Calculated properties

r2SCAN gives the (110) surface plane of MgO4Ru (space group P2/c) (top layer 2 O (out of 3 O), then O (out of 3 O) and O) an isotropic part of the surface stress tensor (positive for tension) of 0.9 N/m.
r2SCAN gives the (111) surface of VWMo2 (space group Fm-3m) (ending in half a plane of V over Mo) an isotropic part of the surface stress tensor (positive for tension) of 1.9 N/m.
r2SCAN predicts that the (001) surface plane of Fe7Sn8 (space group P2/m) (top layer half a layer of Fe, then Sn) has an isotropic part of the surface stress tensor (positive for tension) of 0.6 N/m.
r2SCAN+rVV10 predicts that the (11-20) surface plane of ordered Mg0.5Zn0.5Se (space group P3m1) (top layer MgZnSe2, then MgZnSe2) has an isotropic part of the surface stress tensor (positive for tension) of 0.4 N/m.
r2SCAN gives the (100) surface plane of sodium (Na) (space group Im-3m) (top layer half a layer of Na, then Na) an isotropic part of the surface stress tensor (positive for tension) of 0.2 N/m.
r2SCAN+U predicts that the (100) surface of Ni2Mn3O8 (space group C2/m) (ending in Ni over 4 O) has an isotropic part of the surface stress tensor (positive for tension) of -1.2 N/m.
r2SCAN gives the (100) surface plane of C3Ta2V2 (space group C2/m) (top layer half a layer of C, then Ta) an isotropic part of the surface stress tensor (positive for tension) of 1.8 N/m.
r2SCAN predicts that the (001) surface plane of Ge2Rh2Sr (space group I4/mmm) (top layer half a layer of Sr, then Ge) has an isotropic part of the surface stress tensor (positive for tension) of 0.8 N/m.